DFT results

At the PBEsol level, monoclinic cesium dihydrogen phosphate (CsH$_2$PO$_4$) in P2$_1$ (-1.6% biaxial strain in the (001) plane) shows a softest optical mode frequency at q = 0 (negative if unstable) of 33.05 1/cm, an average high-frequency dielectric constant of 2.472 and a directionally averaged long-wavelength refractive index of 1.572. In the lab, unstrained CsH2PO4 (P21/m) shows a refractive index of 1.524 (at 589 nm, greatest principal value, optical microscopy).